Calculations on MgHf3Ru4 [P4/mmm] with r²SCAN yield an unscreened Drude ħω_p of 5.30 eV, a minimum unscreened plasma energy over polarizations of 5.16 eV, a lowest plasmon energy ħω_pl of 12.87 eV, an α<sub>s</sub> (opaque sample) of 47 %, a daylight transmission at 10 nm thickness of 25 % and a hyperbolic bandwidth of 0.00 eV.